DFT results

orthorhombic Ni2AsPO8 [#44]
functional: r2SCAN meta-GGA
highest spin moment of any atom: 1.002 μ_B

tetragonal V2Pt(001) slab [#139], 11.8 Å slab
functional: GGA-PBEsol
electron work function: 4.97 eV

orthorhombic WSnS4 [#59], two-dimensional crystal, layer count 4
functional: DFT-LDA
cleavage energy Ecl: 0.35 J/m2

tetragonal FeIrPt6 [#139]
functional: r2SCAN meta-GGA
average DOS within approximately ±0.2 eV of the Fermi level: 0.674 states/eV per atom
degree of spin polarisation around EF: 10.50 %
GH: 99.80 GPa
VRH-averaged elastic modulus E: 266.3 GPa
elastic constant C11: 375.4 GPa
elastic constant C12: 233.3 GPa

CdZnS2 [Pna21], (100) surface, 10.2 Å film
functional: HISS
ionization potential: 6.95 eV

hexagonal Ca3Mg4 [#176]
functional: rMS-RPBEl
average DOS within approximately ±0.4 eV of the Fermi level: 0.750 states/eV per atom

hexagonal ordered W0.25Mo0.75STe [#187], neutral sulfur antisite on the tellurium site (site 2 of 2), 48-atom host supercell, chemical potentials taken from the elemental phases
functional: r2SCAN+rVV10
defect formation energy: -1.46 eV

HfTiN2 [C2/m]
functional: PET-OMat-S (machine-learned potential)
cell volume per atom: 10.8 Å3/atom

monoclinic CoPt2Ni4 [#12]
functional: GGA-PBEsol
cell parameter a: 8.459 angstrom
length of lattice vector b: 2.614 angstrom
c: 7.574 angstrom
density: 13.60 g/cm^3
mean nearest-neighbor separation: 2.485 angstrom
lattice angle β of the conventional cell: 94.57 degrees

orthorhombic La4SbSe2S [#69]
functional: GGA-PBEsol
cell volume per atom: 28.2 Å3/atom

TiAu4 [C2/m], In substituting for Au, 1 in 24
functional: r2SCAN meta-GGA
energy of substitution: 0.69 eV

Cd4ZnHgS4Se2 [Cm]
functional: Stillinger-Weber (force field)
GH: 34.75 GPa
VRH-averaged elastic modulus E: 87.96 GPa
ω_max(Γ) of the simulation cell: 419.4 cm^-1
mixing enthalpy with respect to Cmc21 Cd2HgS2Se and Cmc21 Cd2ZnS2Se: 2.659 meV/atom
ν (Hill average): 0.266
aggregate compressional wave velocity VP: 4.427 km/s

AlBN2 [P-4m2], (100) surface, 9.8 Å film
functional: DFT-LDA
calculated Eg: 2.07 eV

rhombohedral ordered Mg0.4Cd0.6S0.2Te0.8(11-20) slab [#160], 4.5 Å slab
functional: HSE06 hybrid DFT
mean nearest-neighbor separation: 2.642 angstrom
film thickness (nucleus to nucleus): 2.956 angstrom
shortest interatomic distance: 2.364 angstrom

hexagonal ScAuIn [#189]
functional: PET-OMat-S (machine-learned potential)
lowest optical-branch frequency at the BZ center (negative for an imaginary mode): 60.00 cm^-1

trigonal Hf3Ti2W3C4 [#156], neutral hafnium-site vacancy (site 2 of 3), cell size N_atoms = 48
functional: r2SCAN meta-GGA
remark: doubtful: the cells may differ in a second way, such as a distortion that only some of them made, so their differences needn't come from the stated change
average DOS within approximately ±0.4 eV of the Fermi level: 0.679 states/eV per atom

orthorhombic ordered K0.5Rb1.5GeI4 [#38]
functional: r2SCAN meta-GGA
remark: doubtful: the cell and its end members may not have kept one structure
mixing enthalpy with respect to I4/mmm Rb2GeI4 and I4/mmm K2GeI4: 0.556 meV/atom

tetragonal ZrIn2Al [#139], substitutional zinc impurity at the aluminum site, sublattice concentration 1/9
functional: r2SCAN meta-GGA
average DOS within approximately ±0.4 eV of the Fermi level: 0.357 states/eV per atom

cubic BaFeO3 [#221]
functional: PBEsol+DMFT
maximum dynamically screened moment of a d shell in the paramagnetic state: 3.748 μ_B
largest instantaneous d-shell magnetic moment: 3.911 μ_B

tetragonal Hf8Sn(100) slab [#139], 14.2 Å slab
functional: HSE06 hybrid DFT
average DOS within approximately ±0.2 eV of the Fermi level: 0.695 states/eV per atom

trigonal Zn6S3Se2Te [#156]
functional: B1WC
calculated width of the largest electronic gap close to EF: 1.197 eV
calculated ε(lowest unoccupied) − ε(highest occupied): 1.197 eV

orthorhombic Sr2Cu3O5 [#65], substitutional bromine impurity at the oxygen site (site 1 of 3), x_Br = 20%
functional: DFT-LDA
average DOS within approximately ±0.4 eV of the Fermi level: 0.172 states/eV per atom

Al3NP2 [P-4m2], neutral P-on-Al antisite (site 2 of 3), 48-atom cell
functional: r2SCAN meta-GGA
mean outward relaxation of the nearest neighbours around the defect: -0.041 angstrom
maximum host-atom displacement: 0.093 angstrom

Hf3SiC [Cmcm], (110) surface, 6.5 Å film
functional: rev-vdW-DF2
calculated Eg: 0.00 eV

trigonal ScHf2N3 [#164]
functional: HSE06 hybrid DFT
average DOS within approximately ±0.4 eV of the Fermi level: 0.227 states/eV per atom

monoclinic Ca3Ag6Sn4Si2 [#12]
functional: r2SCAN meta-GGA
ΔHf: -0.28 eV/atom

tetragonal Pd4Si(100) slab [#125], 11.0 Å slab
functional: r2SCAN meta-GGA
average DOS within approximately ±0.2 eV of the Fermi level: 0.384 states/eV per atom

Co2AlSi2 [P-3m1], In substituting for Al, 1 in 9
functional: GAM
average DOS within approximately ±0.4 eV of the Fermi level: 0.351 states/eV per atom

rhombohedral PbRu2ZrO6 [#146], neutral zirconium-site vacancy, 40-atom host supercell, chemical potentials taken from the elemental phases
functional: PET-OMat-S (machine-learned potential)
defect formation energy: 5.92 eV

Ni3Si4 [C2/m]
functional: r2SCAN meta-GGA
density: 5.481 g/cm^3
mean nearest-neighbor separation: 2.304 angstrom
cell parameter a: 10.78 angstrom
length of lattice vector b: 3.612 angstrom
c: 4.633 angstrom
lattice angle β of the conventional cell: 104.3 degrees

hexagonal LaMn6Sn4Ge2(10-11) slab [#191], 8.1 Å slab
functional: r2SCAN meta-GGA
magnetization M: 1.83 μB/atom

geikielite (MgTiO3) [#148], substitutional rhodium impurity at the titanium site, sublattice concentration 1/8
functional: r2SCAN meta-GGA
M_tot per cell: 1 μ_B
highest spin moment of any atom: 0.561 μ_B